Computed values

According to r2SCAN, Cs₂LaBiSe₄ (P2/m) has an avg. distance from Cs to its 6 NNs of 3.630 Å.

At the r2SCAN level, CsKTi2O12I2 (C2) shows an avg. distance from Cs to its 6 NNs of 2.957 Å and an avg. distance from K to its 6 NNs of 2.920 Å.